Simulation summary

Ag$_{4}$Hf$_{4}$ScY$_{3}$ (Cm, monoclinic) was studied in AM05 (remark: doubtful: it includes the strain energy of another functional's geometry), where its formation energy from the elements equals -0.11 eV/atom.

HfSi$_{4}$C$_{3}$Ge$_{2}$ (Cm, monoclinic) was studied in DFT-r2SCAN, where its formation energy from the elements equals 0.13 eV/atom.

Within DFT-r2SCAN, GaMnIr$_{2}$ (P4/mmm, tetragonal) is found to have a formation energy from the elements of -0.46 eV/atom.

Within DFT-PBEsol, TaLaCa$_{2}$O$_{6}$ (R-3, rhombohedral) is found to have a formation energy from the elements of -3.16 eV/atom.

Within DFT-HSE06, BiSnIn (F-43m, cubic) (remark: doubtful: it includes the strain energy of another functional's geometry) is found to have a formation energy from the elements of 0.19 eV/atom.

Within DFT-r2SCAN, Au$_{4}$NiMg$_{2}$ (I4/mmm, tetragonal) is found to have a formation energy from the elements of -0.34 eV/atom.

Within PET-MAD-S 1.6 (machine-learned potential), WPbF$_{6}$ (Fm-3m, cubic) is found to have a formation energy from the elements of -2.47 eV/atom.

Within DFT (LDA), BGa3Al4N8 (P3m1) is found to have a formation energy from the elements of -1.15 eV/atom.

Within SOGGA, NiRhP (F-43m, cubic) is found to have a formation energy from the elements of -0.69 eV/atom.

Within PET-OMAD-S (machine-learned potential), BaKSeBr (P4/mmm, tetragonal) is found to have a formation energy from the elements of -1.89 eV/atom.

Within DFT (LDA), YNa$_{2}$SbTe$_{4}$ (P2/m, monoclinic) (remark: doubtful: it includes the strain energy of another functional's geometry) is found to have a formation energy from the elements of -0.86 eV/atom.

Within DFT-HSE06, TiFeF$_{6}$ (P-1, triclinic) (remark: not the ground state; doubtful: it includes the strain energy of another functional's geometry) is found to have a formation energy from the elements of -3.23 eV/atom.

Within MACE-MPA-0 (machine-learned potential), Mg2HgZn3O6 (P3m1) is found to have a formation energy from the elements of -1.73 eV/atom.

Mg$_{2}$Ba$_{2}$As$_{2}$O (I4/mmm, tetragonal) was studied in SevenNet-0 (machine-learned potential) (remark: doubtful: it relaxed to a cell whose proportions differ from the given one's by over 8%), where its formation energy from the elements equals -1.44 eV/atom.

Within DFT-HSE06, MnNi (R-3m, rhombohedral) is found to have a formation energy from the elements of 0.08 eV/atom.

Within DFT-r2SCAN, A15 PdV$_{3}$ is found to have a formation energy from the elements of -0.15 eV/atom.

Within vdW-DF-C09, SnZn$_{2}$BaGe (Imm2, orthorhombic) (remark: doubtful: it includes the strain energy of another functional's geometry) is found to have a formation energy from the elements of -0.37 eV/atom.

In$_{2}$RhSc$_{3}$ (P4/mmm, tetragonal) was studied in DFT-HSE06, where its formation energy from the elements equals -0.76 eV/atom.

Pt2PdAl (Fmmm) was studied in DFT-HSE06, where its formation energy from the elements equals -0.83 eV/atom.

Within r²SCAN-L, InAl2NSb2 (Cm) is found to have a formation energy from the elements of -0.30 eV/atom.

ScGeTe (P4/nmm, tetragonal) was studied in optB88-vdW, where its formation energy from the elements equals -0.82 eV/atom.

Within DFT-r2SCAN, ordered In$_{0.75}$Ga$_{0.25}$Sb (I-42m, tetragonal) is found to have a formation energy from the elements of -0.24 eV/atom.

Pd$_{2}$KP$_{2}$ (I4/mmm, tetragonal) was studied in r²SCAN+SOC, where its formation energy from the elements equals -0.50 eV/atom.

Within optB88-vdW, Cd4ZnS5 (R3m) is found to have a formation energy from the elements of -0.79 eV/atom.

Within HSE06+D3(BJ), Ti$_{3}$SSe$_{3}$Te$_{2}$ (P3m1, trigonal) is found to have a formation energy from the elements of -1.17 eV/atom.

Within DFT-r2SCAN, CsRbS (F-43m, cubic) is found to have a formation energy from the elements of -1.23 eV/atom.

Within DFT-PBEsol, full-Heusler SnRu$_{2}$Mn (remark: not the ground state) is found to have a formation energy from the elements of -0.08 eV/atom.

Within DFT-r2SCAN, Ti$_{5}$Te (Cmmm, orthorhombic) is found to have a formation energy from the elements of -0.22 eV/atom.

InPt$_{2}$Sc (P6$_{3}$/mmc, hexagonal) was studied in DFT (LDA) (remark: doubtful: it includes the strain energy of another functional's geometry), where its formation energy from the elements equals -0.87 eV/atom.

Within DFT (LDA), ZnPb$_{5}$S$_{3}$Se$_{3}$ (R3, rhombohedral) (remark: doubtful: it includes the strain energy of another functional's geometry) is found to have a formation energy from the elements of -0.36 eV/atom.

Al$_{2}$S$_{2}$Se (Cc, monoclinic) was studied in r²SCAN+SOC, where its formation energy from the elements equals -1.18 eV/atom.

Sn$_{3}$Ti$_{2}$S$_{10}$ (P-3m1, trigonal) was studied in rVV10, where its formation energy from the elements equals -0.84 eV/atom.